{"formula": "intermetallic ZrPt5Al(1 1 1)", "sg": "P4/mmm", "xc": "GGA-PBEsol", "work function [eV]": 4.93}
{"formula": "cobalt telluride CoTe3", "sg": "P-31m", "case": "(0001)-oriented surface, spin-unpolarized", "xc": "r2SCAN+rVV10", "work function [eV]": 5.35}